According to DD-PBE0 on HSE06 geometries, the complex formed by germanium at a substitutional site and sulfur at a substitutional site in carbon (C) in Fd-3m, No. 227 (charge -1, spin 1/2, about Cs symmetry, nucleus: C with 4 C at 1.53 to 1.59 Å, 4.56 Å from the atom with the most spin) has a ¹³C isotropic hyperfine parameter a_iso of 57.0 MHz, an anisotropic ¹³C HFC A_aniso (A∥ = A_iso + 2A_aniso) of -0.31 MHz and a Voronoi spin population of the atom of 0.019 electrons.